Calculated properties

compound & space group & system & method & remark & result \\
\hline
GeSi$_5$ (010) & P2$_1$/m & 7.7-Å-thick slab passivated with hydrogen & HSE06 & - & ionization energy 5.06 eV \\
Ni$_4$AuS$_8$ & F$\bar{4}$3m & neutral S-site vacancy (3-fold site), 26 atoms per supercell & HSEsol & - & density of states within about 0.4 eV of the Fermi level 0.311 states/eV per atom \\
Cd$_2$HgSe$_2$Te (010) & Cm & 11.0 Å thick layer & r²SCAN & - & ionization energy 5.64 eV \\
hexagonal Mn3Sn & P63/mmc & In substituting for Sn, 1 in 6 & HSE06 & doubtful: it includes the strain energy of another functional's geometry & substitution energy 1.70 eV \\
TiNiSi (10$\bar{1}$0) & P$\bar{6}$2m & 15.7 Å thick layer & HISS & - & computed band gap 0.00 eV \\
KIBr$_2$ & R$\bar{3}$m & Cl-for-Br substitution, 1 out of 14 & r2SCAN+rVV10 & - & computed widest gap near the Fermi level 2.040 eV; computed gap between filled and empty levels 2.040 eV \\
Al2GaInP4 & P222_1 & neutral P antisite on the In site (P(In)), 32-atom cell, from the pure elements & PET-OMat-S (machine-learned potential) & - & formation energy 2.06 eV \\
La$_4$In$_3$GaO$_{12}$ & P$\bar{1}$ & - & B3PW91 & - & computed band gap 4.78 eV \\